First-principles data

r²SCAN+rVV10 run on CsTl2NpCl8 [P-1] finished: nearest neighbours (Np–Cl) = 2.59 Å, nearest neighbours (Tl–Cl) = 2.88 Å, nearest neighbours (Cs–Cl) = 3.46 Å
DFT-r2SCAN run on Mg₅Au₄Sn [P4/mmm] finished: nearest neighbours (Mg–Au) = 2.81 Å, nearest neighbours (Mg–Sn) = 3.21 Å
DFT-r2SCAN run on Mg₂PtSn₂ [C2/m] finished: nearest neighbours (Pt–Sn) = 2.71 Å, nearest neighbours (Mg–Pt) = 2.79 Å
DFT-r2SCAN run on PdPtCu₁₄ [Amm2] finished: nearest neighbours (Cu–Cu) = 2.50 Å, nearest neighbours (Pd–Cu) = 2.55 Å, nearest neighbours (Pt–Cu) = 2.55 Å
DFT-r2SCAN run on TiW2Ir9 [P4/mmm] finished: nearest neighbours (W–Ir) = 2.68 Å, nearest neighbours (Ir–Ir) = 2.72 Å, nearest neighbours (Ti–Ir) = 2.73 Å
DFT-r2SCAN run on Y₃Cu₄Si₂ [C2/m] finished: nearest neighbours (Cu–Si) = 2.37 Å, nearest neighbours (Y–Cu) = 2.99 Å
DFT-r2SCAN run on Y₂MgRuC [P4/mmm] finished: nearest neighbours (Ru–C) = 1.96 Å, nearest neighbours (Y–C) = 2.52 Å, nearest neighbours (Y–Mg) = 3.19 Å
DFT-r2SCAN run on Sc₆As₃TeSe₂ [C2/m] finished: nearest neighbours (Sc–As) = 2.64 Å, nearest neighbours (Sc–Se) = 2.80 Å, nearest neighbours (Sc–Te) = 2.91 Å
r²SCAN+rVV10 run on RbNaReBr6 [P-31c] finished: nearest neighbours (Re–Br) = 2.52 Å, nearest neighbours (Na–Br) = 2.91 Å, nearest neighbours (Rb–Br) = 3.35 Å
DFT-r2SCAN run on Sc4Pd7Si2 [Pbam] finished: nearest neighbours (Pd–Si) = 2.37 Å, nearest neighbours (Sc–Pd) = 2.76 Å, nearest neighbours (Sc–Si) = 2.83 Å
DFT-r2SCAN run on Sc₃GeN [P4/mbm] finished: nearest neighbours (Sc–N) = 2.19 Å, nearest neighbours (Sc–Ge) = 2.83 Å
DFT-r2SCAN run on GaV₄Te₄Se₄ [F-43m] finished: nearest neighbours (V–Se) = 2.45 Å, nearest neighbours (Ga–Te) = 2.56 Å
DFT-r2SCAN run on Ti₅Fe₄Ru [P4/mmm] finished: nearest neighbours (Ti–Fe) = 2.56 Å, nearest neighbours (Ti–Ru) = 2.61 Å
DFT-r2SCAN run on Ba₂Pd₆ZnP [R-3m] finished: nearest neighbours (Pd–P) = 2.34 Å, nearest neighbours (Pd–Zn) = 2.56 Å, nearest neighbours (Ba–Pd) = 3.36 Å
DFT-r2SCAN run on MnPd₇Te₂ [I4/mmm] finished: nearest neighbours (Pd–Te) = 2.67 Å, nearest neighbours (Mn–Pd) = 2.76 Å, nearest neighbours (Pd–Pd) = 2.76 Å
DFT-r2SCAN run on K₃B₅O₈(OH)₂ [Fdd2] finished: nearest neighbours (H–O) = 1.07 Å, nearest neighbours (B–O) = 1.33 Å, nearest neighbours (K–O) = 2.65 Å